AlB2-type HfB2; DFT-PBEsol; density of states within about 0.2 eV of the Fermi level: 0.100 states/eV per atom
K2NiF4-type Sr2MoO4, lattice parameters set to Sr2SnO4 values; DFT-PBE; density of states within about 0.2 eV of the Fermi level: 0.321 states/eV per atom; spin polarisation near the Fermi level: 68.25 %; largest spin moment on one atom: 1.345 μB
La3Sn7 (Cmmm, No. 65); PBE+D3(BJ); density of states within about 0.2 eV of the Fermi level: 0.524 states/eV per atom
LaAg2In (Fm-3m), +2.25% biaxial strain in the (110) plane, other dimensions held; LAK; density of states within about 0.2 eV of the Fermi level: 0.351 states/eV per atom; mean Fermi velocity: 6.535 10⁵ m/s
TiMoSe4 (P-6m2, No. 187); PBE+D3(BJ) (remark: doubtful); density of states within about 0.2 eV of the Fermi level: 0.228 states/eV per atom
MnFeCo6 (P4/mmm, No. 123), lattice parameters set to MnFePt6 values; revPBE; density of states within about 0.2 eV of the Fermi level: 1.333 states/eV per atom; spin polarisation near the Fermi level: -74.80 %; largest spin moment on one atom: 3.717 μB
Ti2InC (P63/mmc, No. 194), biaxially strained by +1.5% in the (11-20) plane; DFT-r2SCAN; density of states within about 0.2 eV of the Fermi level: 0.290 states/eV per atom
ordered Al0.25Ga0.75Bi (P-43m, No. 215); LAK; density of states within about 0.2 eV of the Fermi level: 0.041 states/eV per atom
B2 AuZn (Pm-3m), at 5 GPa; DFT (LDA); density of states within about 0.2 eV of the Fermi level: 0.224 states/eV per atom; mean Fermi velocity: 15.44 10⁵ m/s
Au2CdSnTe4 (I-42m, No. 121), external pressure of 1 GPa; DFT-PBE; density of states within about 0.2 eV of the Fermi level: 0.115 states/eV per atom
NiAs-type IrSn, +4.5% uniaxial strain parallel to [1-100]; rSCAN; density of states within about 0.2 eV of the Fermi level: 0.409 states/eV per atom; mean Fermi velocity: 7.456 10⁵ m/s
AuBiPI (R3m, No. 160); DFT (LDA); density of states within about 0.2 eV of the Fermi level: 0.154 states/eV per atom; mean Fermi velocity: 5.263 10⁵ m/s
Zr3Nb3Ga2 (Pmm2, No. 25); WC; density of states within about 0.2 eV of the Fermi level: 1.275 states/eV per atom
TaSeS, sheet; DFT-r2SCAN; density of states within about 0.2 eV of the Fermi level: 0.751 states/eV per atom
RuNiAl2 (Fm-3m); DFT-PBE; density of states within about 0.2 eV of the Fermi level: 0.410 states/eV per atom; mean Fermi velocity: 4.419 10⁵ m/s
LiCu3 (I4/mmm, No. 139), biaxially strained by -0.5% in the (110) plane; DFT-PBEsol; density of states within about 0.2 eV of the Fermi level: 0.310 states/eV per atom; mean Fermi velocity: 8.831 10⁵ m/s
Ni2AlAs (Pmc21, No. 26), biaxially strained by +2% in the (100) plane; DFT-PBEsol; density of states within about 0.2 eV of the Fermi level: 0.372 states/eV per atom; energy relative to the unstrained cell: 4.934 meV/atom; mean in-plane stress, positive in tension: 2.985 GPa
ScGeSbTe4 (R3m, No. 160), biaxially strained by -2% in the (0001) plane; DFT (LDA) (remark: doubtful); density of states within about 0.2 eV of the Fermi level: 0.098 states/eV per atom
CuAl3 (C2/m, No. 12), +1.2% uniaxial strain parallel to [100]; DFT-PBEsol; density of states within about 0.2 eV of the Fermi level: 0.354 states/eV per atom; energy relative to the unstrained cell: 0.483 meV/atom; uniaxial stress, positive in tension: 0.777 GPa
Na6CTe (R-3m, No. 166); DFT-PBEsol; density of states within about 0.2 eV of the Fermi level: 0.408 states/eV per atom
ordered Si0.5Sn0.5 (Amm2, No. 38); DFT-PBE (remark: doubtful); density of states within about 0.2 eV of the Fermi level: 0.097 states/eV per atom
HfSi (Cmmm); MS2; density of states within about 0.2 eV of the Fermi level: 0.449 states/eV per atom; mean Fermi velocity: 5.148 10⁵ m/s
PdNiGeSi (Pm, No. 6); optB86b-vdW; density of states within about 0.2 eV of the Fermi level: 0.293 states/eV per atom
cubic perovskite BaRuO3 (Pm-3m, No. 221), external pressure of 4 GPa; optB86b-vdW; density of states within about 0.2 eV of the Fermi level: 0.687 states/eV per atom; spin polarisation near the Fermi level: 1.59 %; largest spin moment on one atom: 0.760 μB
HfMoCN (P3m1, No. 156); WC; density of states within about 0.2 eV of the Fermi level: 0.686 states/eV per atom; mean Fermi velocity: 3.153 10⁵ m/s
MgFeO2 (R-3m, No. 166), biaxially strained by -0.8% in the (0001) plane; DFT-PBEsol; density of states within about 0.2 eV of the Fermi level: 0.385 states/eV per atom; mean Fermi velocity: 2.071 10⁵ m/s; spin polarisation near the Fermi level: -100 %; largest spin moment on one atom: 3.485 μB; energy relative to the unstrained cell: 1.363 meV/atom; mean in-plane stress, positive in tension: -2.541 GPa
YPt2Ga2 (I4/mmm, No. 139); DFT-r2SCAN; density of states within about 0.2 eV of the Fermi level: 0.457 states/eV per atom
CaMn2Se3 (P-3m1, No. 164); DFT-PBE (remark: not the ground state); density of states within about 0.2 eV of the Fermi level: 0.225 states/eV per atom; spin polarisation near the Fermi level: 21.35 %; largest spin moment on one atom: 4.244 μB
TaNbC2 (P-6m2), +4.5% shear strain between [11-20] and [1-100]; DFT-r2SCAN; density of states within about 0.2 eV of the Fermi level: 0.761 states/eV per atom; mean Fermi velocity: 3.566 10⁵ m/s
Co2AgCu3 (Pm, No. 6); DFT-PBEsol; density of states within about 0.2 eV of the Fermi level: 0.814 states/eV per atom; spin polarisation near the Fermi level: -61.32 %; largest spin moment on one atom: 1.582 μB
La2AgCuSi2 (P-6m2, No. 187); PBE+D3; density of states within about 0.2 eV of the Fermi level: 0.631 states/eV per atom
B2 LaHg, ε_biax = +3% in the (001) plane, all other strains zero; r2SCAN+D4; density of states within about 0.2 eV of the Fermi level: 1.452 states/eV per atom; mean Fermi velocity: 2.891 10⁵ m/s; energy relative to the unstrained cell: 18.57 meV/atom; mean in-plane stress, positive in tension: 3.200 GPa